Simulation summary

Compound; Symmetry; Theory; Range-separation parameter μ [Å⁻¹]
Fr3AlCl6; P21/m; a fit to the RPA's screening (on r²SCAN's bands); 1.24